First-principles data

| Compound | Space group | Method | Result |
|---|---|---|---|
| tetragonal Mn3Ge5 | No. 118 | r2SCAN | theoretical band gap 0.00 eV |
| monoclinic Sr2Ba2NaSiS4 | No. 3 | r2SCAN | energy of formation -1.92 eV/atom |